| Formula | Case | Method | Remark | Formation energy, ΔE_form, using solid Rh, CH4 gas and H2 gas as references [eV] |
|---|---|---|---|---|
| Rh(chd) adsorbed on Rh(111) | chd: 1,3-cyclohexadiene | r2SCAN+rVV10//rev-vdW-DF2 | the same calculation in rev-vdW-DF2 missed its lab check; the slab's lower magnetic state isn't used | 6.17 |